Calculated properties

Ti2CrN3 in Immm, (001) surface, 13.2 Å film; GGA-PBEsol; mean nearest-neighbour (NN) spacing: 2.029 Å; geometric slab thickness excluding atomic radii: 11.70 Å; smallest interatomic separation: 1.965 Å